Calculated properties

pair of neutral Rb and Hf atoms in vacuum, ΔE = E_pair − ΣE_atom, lowest electronic state identified by scalar-relativistic ωB97M-V (remark: not checked against measurements) => pair interaction energy at an interatomic distance of 0.8 Å 555.2 eV, pair interaction energy at an interatomic distance of 0.9 Å 347.1 eV, pair interaction energy at an interatomic distance of 1 Å 223.0 eV
pair of neutral C and Cs atoms in vacuum, ΔE = E_pair − ΣE_atom, lowest electronic state identified by scalar-relativistic MP2 (remark: not checked against measurements) => pair interaction energy at an interatomic distance of 1.6 Å 4.261 eV, pair interaction energy at an interatomic distance of 1.8 Å 1.368 eV, pair interaction energy at an interatomic distance of 2 Å -0.051 eV, pair interaction energy at an interatomic distance of 2.2 Å -1.284 eV
an isolated pair of neutral Ag and La atoms, lowest electronic state found, relative to the separate atoms by scalar-relativistic PBE0 (remark: not checked against measurements) => pair interaction energy at an interatomic distance of 1.4 Å 44.97 eV, pair interaction energy at an interatomic distance of 1.5 Å 29.34 eV, pair interaction energy at an interatomic distance of 1.6 Å 19.12 eV, pair interaction energy at an interatomic distance of 1.8 Å 7.912 eV, pair interaction energy at an interatomic distance of 2 Å 2.892 eV, pair interaction energy at an interatomic distance of 2.2 Å 0.450 eV
pair of neutral Na and Zn atoms in vacuum, ΔE = E_pair − ΣE_atom, lowest electronic state identified by scalar-relativistic r2SCAN (remark: not checked against measurements) => pair interaction energy at an interatomic distance of 2.8 Å -0.101 eV